Computed values

| Formula | Symmetry | Case | Functional | Remark | A_iso(⁶⁹Ga) [MHz] | ⁶⁹Ga anisotropic hyperfine parameter b (A∥ = a + 2b) [MHz] |
|---|---|---|---|---|---|---|
| β-gallium(III) oxide | C2/m | carbon-vacancy pair (C_O–v_O), charge -1, spin 1/2, on the O site with 3 Ga at a mean 1.91 Å and the O site with 4 Ga at a mean 2.01 Å, about Cs symmetry, nucleus: Ga with 3 O at 1.86 to 1.89 Å, with the most spin | PBEsol on HSE06 geometries | this charge is never the stable one; the isotropic part lacks core polarization | 2911 | 73.7 |
| α-gallium nitride | - | arsenic-cadmium pair (As_N–Cd_Ga), charge 0, spin 1/2, about Cs symmetry, nucleus: Ga with 3 N at 1.92 to 1.94 Å and 1 As at 2.27 Å, 2.27 Å from the atom with the most spin, mean of 2 alike | DD-PBE0 on HSE06 geometries | the isotropic part lacks core polarization | -44.8 | 2.39 |
| cubic gallium arsenide | - | gallium-nitrogen pair (Ga_As–N_As), charge -1, spin 1/2, about C1 symmetry, nucleus: Ga with 1 Ga at 2.45 Å and 3 As at 2.47 to 2.50 Å, 2.45 Å from the atom with the most spin | DFT-HSE06 | the isotropic part lacks core polarization | 239 | 20.0 |
| 3C-gallium phosphide | - | tellurium-vacancy pair (Te_P–v_Ga), charge +1, spin 3/2, about C3v symmetry, nucleus: Ga with 4 P at 2.35 to 2.37 Å, 2.36 Å from the atom with the most spin, mean of 3 alike | DFT-HSE06 | the ground state is unsure; the isotropic part lacks core polarization | -14.8 | 1.54 |